Calculated properties

Within PBEsol+SOC, TiPtAl2 (Fm-3m) is found to have a magnetization M of 0.5 μB/atom.